First-principles data

crystal; system; method; remark; result
otherwise H-passivated Ge(001)-2×1 surface; reaction SiH4(g) → SiH3* + H* (dissociative adsorption) at the two atoms of one dimer (bare Ge and bare Ge), 2.56 nm² cell; transition-state theory on HSE06-D3(BJ)//r²SCAN+rVV10 with a ωB97M-V cluster correction; r2SCAN+rVV10 missed its lab check on barriers; "log10 of the rate of crossing the barrier in s⁻¹ (from the gas at 1 Torr, per free site, 300 °C) -0.4; log10 of the rate of crossing the barrier in s⁻¹ (from the gas at 1 Torr, per free site, 400 °C) 0.1; log10 of the rate of crossing the barrier in s⁻¹ (from the gas at 1 Torr, per free site, 500 °C) 0.6; log10 of the rate constant of crossing the barrier in s⁻¹ (from the adsorbed state, 300 °C) 5.5; log10 of the rate constant of crossing the barrier in s⁻¹ (from the adsorbed state, 400 °C) 6.5; log10 of the rate constant of crossing the barrier in s⁻¹ (from the adsorbed state, 500 °C) 7.2"
surface reaction MoCl5(ads) + AlH2(ads) → MoCl4(ads) + AlH2Cl(ads) on Mo(110); -; rev-vdW-DF2; this method puts whole depositions too far uphill; reaction energy (each species adsorbed separately) -1.14 eV
bare Ru(0001); "reaction RuO4 → RuO3* + O* at a full inhibitor layer of aniline (bound by aniline → C6H6N* + ½ H2; 1.9 per nm²), less one molecule per cell,, 1.57 nm² cell, gas at 10 Pa"; transition-state theory on rev-vdW-DF2//r²SCAN+rVV10; "not checked against measurements; an unconfirmed saddle; its electronic state is in doubt; with estimated vibrations"; "log10 of the net rate per site in s⁻¹, ignoring competing reactions (150 °C) 4.3; log10 of the net rate per site in s⁻¹, ignoring competing reactions (250 °C) 4.3; log10 of the net rate per site in s⁻¹, ignoring competing reactions (350 °C) 4.2"
clean C54-TiSi2(001); "reaction Hf(NMe2)4 → C8H23HfN4* + H* (by C-H scission; Hf(NMe2)4 = tetrakis(dimethylamido)hafnium) at a full inhibitor layer of trimethoxy(propyl)silane (bound by Si(nPr)(OMe)3 → SiC5H13O2* + CH3O*; 1.3 per nm²), 1.57 nm² cell"; optB88-vdW//r²SCAN+rVV10; "not checked against measurements; the slab has a lower form"; reaction energy (from the separated reactants to the adsorbed products) -0.16 eV
corundum (Al2O3); Hf atom occupying an Al lattice site (Hf_Al), neutral, 1 unpaired electron, 1e20 defects/cm³, averaged over directions; r²SCAN + T-matrix and Boltzmann transport; "this method missed its lab check; leaves out scattering by the defect's spin or reorientation; may not be converged in the phonon mesh"; "lattice thermal conductivity at 200 K 41.2 W/(m K); lattice thermal conductivity at 400 K 20.4 W/(m K); lattice thermal conductivity at 600 K 14.1 W/(m K)"
B20-type RhGe; r2SCAN structure; PBEsol; -; "ballistic conductance per area (across the (001) plane) 0.128 ×10¹⁵ S/m²; ballistic conductance per area (across the (110) plane) 0.125 ×10¹⁵ S/m²; ballistic conductance per area (across the (111) plane) 0.127 ×10¹⁵ S/m²"
single Ru adatom on Co(0001) with 0.25 ML Sb substituted into the top layer; -; RPBE; "not checked against measurements; the adatom is metastable, as it's lower once it enters or rearranges the surface; the added element's arrangement is assumed"; "hopping diffusion barrier in the easiest direction 0.378 eV; barrier for exchange with a surface atom 0.567 eV"
the Ni adatom on Al-terminated CsCl-type NiAl(210); ideal cut, lowest-energy termination; PBEsol; not checked against measurements; effective formation energy (against the bulk, stoichiometric crystal at 300 °C) 0.54 eV
HfO2 in the polar orthorhombic Pca2_1 phase; (011) film at 0% biaxial strain, uniform polarization reversal with the polar and spacer layers swapping roles; PBEsol; not checked against measurements; "switching barrier 82.1 meV per formula unit; spontaneous polarization (half the charge switched along c) 54.4 μC/cm²"
aqueous conversion of [Ce(HO2)(OH)(H2O)5]⁺ (distorted dodecahedral, doublet, ligand bound by 1 O and 1 OH, protonated at coordinated O) to [Ce(HO2)(OH)(H2O)3]⁺ (trigonal prismatic, doublet, ligand bound by 1 O and 1 OH, protonated at coordinated O); "balanced by liquid water; ligand, in any protonation state: peroxide"; PBE0-D3(BJ)/SMD//B3LYP-D4 with no outer waters; not checked against measurements; standard Gibbs energy change at 25 °C -8.2 kJ/mol
InGaZnO4 with an amorphous structure; "In atom (neighbours O at 2.02, 2.05, 2.12 and 2.22 Å; nearest metal Zn at 3.28 Å; 3.05 Å from the defect) at an O vacancy (charge +2; the missing O was bonded to 3 In and 1 Ga; nearest metals In at 2.1 Å, Ga at 2.3 Å, In at 2.5 Å, In at 3.0 Å and Ga at 3.3 Å)"; HSE06 on r²SCAN geometries; "such values missed their lab check, which had only other elements; a learned potential made the glass; includes a lasting rearrangement of the glass"; "quadrupole coupling C_Q of ¹¹⁵In -256 MHz; field-gradient asymmetry η 0.53"
SO2 on low-cristobalite SiO2(101) with OSiMe3 and OH densities of 2.4 and 2.4 per nm², respectively; coverage 0.61 per nm², intact; rev-vdW-DF2//r²SCAN+rVV10; "not checked against measurements; distant slab atoms move, so it may depend on the cell's size; one of several forms of this termination; at best metastable, as a reacted form is lower in r2SCAN+rVV10"; adsorption energy (negative if bound) -0.49 eV
gas-phase dissociative ionization e⁻ + GaMe3(OH2) → GaMe2(OH2) + CH3⁺ + 2 e⁻; -; ωB97M-V//ωB97X-D3(BJ); not checked against measurements; thermochemical threshold energy at 0 K 13.06 eV
amorphous indium gallium oxide with an atomic In:Ga ratio of 1:5; "O atom (bonded to 4 Ga; 3.05 Å from the defect) at an O vacancy holding two H (charge +2; as one H on metal and a hydroxyl; the missing O was bonded to 3 Ga; nearest metals Ga at 2.0 Å, Ga at 2.2 Å, Ga at 2.6 Å, Ga at 3.2 Å and Ga at 3.4 Å)"; r2SCAN; "such values missed their lab check; a learned potential made the glass"; "quadrupole coupling C_Q of ¹⁷O -1.87 MHz; field-gradient asymmetry η 0.45"
reaction Cu(hfac)(cod)* → Cu(cod)* + hfac* on Cu(111); cod: 1,5-cyclooctadiene, hfac: hexafluoroacetylacetonate; harmonic transition-state theory on RPBE//rev-vdW-DF2; no saddle was found on the path; log10 of the reaction probability per collision from the gas (300 °C) -21.6
wurtzite ZnO; Mn atom occupying a Zn lattice site (Mn_Zn), charge +2, spin 3/2, about Cs symmetry, nucleus: Mn with 4 O at 1.77 to 1.82 Å, part of the defect and with the most spin; r²SCAN on HSE06 geometries; not checked against measurements; quadrupole coupling eQVzz/h of ⁵⁵Mn 64.5 MHz